First-principles data

Calculations on [Zn(C₃H₂O₄)(OH)(H₂O)₃]− in water (distorted trigonal bipyramidal, singlet, ligand bound by 1 carboxyl O; ligand, in any protonation state: malonate) with ωB97M-V/SMD//B3LYP-D4 with no outer waters yield an intrinsic atomic orbital charge on Zn of 1.55 e, an intrinsic atomic orbital charge on the malonate ligand of -1.69 e, an intrinsic atomic orbital charge on the hydroxide ligand of -0.83 e, a mean intrinsic atomic orbital charge per water ligand of -0.01 e and an intrinsic atomic orbital charge on the most positive H of 0.426 e.
With ωB97M-V/SMD//B3LYP-D4 with no outer waters, we obtain for [Zn(C₂H₆O₂)(H₂O)₄]2+ in water (octahedral, singlet, ligand bound by 2 alcohol OH, protonated at coordinated alcohol O ×2; ligand, in any protonation state: ethylene glycol) an intrinsic atomic orbital charge on Zn of 1.57 e, an intrinsic atomic orbital charge on the ethylene glycol ligand of 0.14 e, a mean intrinsic atomic orbital charge per water ligand of 0.07 e and an intrinsic atomic orbital charge on the most positive H of 0.438 e.